Calculated properties

amorphous oxide with a metal composition of In:Ga:Zn = 3:1:1, nearest metal to an H on metal at an O vacancy holding one H (charge -1; with two electrons trapped on metals) | HSE06 on r2SCAN geometries (remark: such values missed their lab check, which had only other elements; a learned potential made the glass; most sites may ionize in a larger cell; some sites include a lasting rearrangement of the glass; most sites are probably less stable than at charge +1) | mean magnitude of the ¹¹⁵In quadrupolar coupling constant C_Q over 11 sites where that atom is In: 298 MHz | minimum magnitude of the ¹¹⁵In quadrupolar coupling constant C_Q over 11 In sites: 162 MHz | largest absolute ¹¹⁵In quadrupole coupling constant C_Q among 11 sites where the atom is In: 459 MHz | 1σ scatter of absolute ¹¹⁵In C_Q values over 11 sites occupied by In: 80 MHz | ⟨abs(C_Q)⟩ of ¹¹⁵In over 4 sites bonded to 4 O and 1 H: 354 MHz | ⟨abs(C_Q)⟩ of ¹¹⁵In over 6 sites bonded to 5 O and 1 H: 262 MHz